DFT results

## As2 Ge1 Sc6 Te3 [#2]
LDA results
electronic density of states near the Fermi level (within about 0.4 eV): 0.404 states/eV per atom

## Zr7As4 [P-1], neutral As interstitial, 44-atom cell
PBEsol results
electronic density of states near the Fermi level (within about 0.4 eV): 0.627 states/eV per atom

## ordered YGa1.5Al1.5 [#166], neutral antisite Y on the Al sublattice, 32-atom cell
r²SCAN results
electronic density of states near the Fermi level (within about 0.4 eV): 0.353 states/eV per atom

## Al5 Co1 Sc1 [#123], substitutional Au impurity at the Co site, 1 in 4
r²SCAN results
electronic density of states near the Fermi level (within about 0.4 eV): 0.296 states/eV per atom

## B1 Ca3 Ir2 [#15], neutral antisite Ca on the Ir sublattice, 24-atom cell
r²SCAN results
electronic density of states near the Fermi level (within about 0.4 eV): 0.473 states/eV per atom

## Mg3Sc3Rh2 [P-62m], Lu substituting for Sc, 1 in 9
BEEF-vdW results
electronic density of states near the Fermi level (within about 0.4 eV): 0.771 states/eV per atom

## Bi5 La6 Sb1 [#12]
PBEsol results
electronic density of states near the Fermi level (within about 0.4 eV): 0.214 states/eV per atom

## Al4 Ni1 Ru3 [#47]
PBEsol results
electronic density of states near the Fermi level (within about 0.4 eV): 0.555 states/eV per atom